Simulation summary

rhombohedral CaF6K4 (#167) was studied in r2SCAN, where its shear modulus of elasticity equals 16 GPa and its elastic modulus equals 40 GPa.
tetragonal Hf2Os10Sc5Ta3 (#139) was studied in PBEsol, where its shear modulus of elasticity equals 122 GPa and its elastic modulus equals 312 GPa.
Within r2SCAN, tetragonal Co3Ni (#129) is found to have a shear modulus of elasticity of 106 GPa and an elastic modulus of 272 GPa.
Within r2SCAN, monoclinic Cd3MnPd4 (#11) is found to have a shear modulus of elasticity of 47 GPa and an elastic modulus of 126 GPa.
Within r2SCAN, orthorhombic Ca3Mg4Si4 (#71) is found to have a shear modulus of elasticity of 44 GPa and an elastic modulus of 105 GPa.
Within r2SCAN+rVV10, BaHf9N12 (C2/m) is found to have a shear modulus of elasticity of 70 GPa and an elastic modulus of 179 GPa.
Within r2SCAN, Zn4Be3Si3O12S (P-43n) is found to have a shear modulus of elasticity of 59 GPa and an elastic modulus of 156 GPa.
monoclinic AlPt5Zr (#12) was studied in r2SCAN, where its shear modulus of elasticity equals 93 GPa and its elastic modulus equals 246 GPa.
RhPd3In3Ga (P4/nmm) was studied in r2SCAN, where its shear modulus of elasticity equals 29 GPa and its elastic modulus equals 81 GPa.
Within r2SCAN, tetragonal AlFe2V (#123) is found to have a shear modulus of elasticity of 165 GPa and an elastic modulus of 401 GPa.
Within r2SCAN, orthorhombic Au9K2Mg (#53) is found to have a shear modulus of elasticity of 30 GPa and an elastic modulus of 80 GPa.
Within r2SCAN, SnHPO3 (Cc) is found to have a shear modulus of elasticity of 15 GPa and an elastic modulus of 33 GPa.